compound & symmetry & case & theory & D(E) averaged from about 0.4 eV below to about 0.4 eV above E$_{F}$ [states/eV per atom] \\
\hline
Ba5TaN4F2 & Amm2 & neutral N interstitial, 36-atom cell & r2SCAN+SOC & 0.000 \\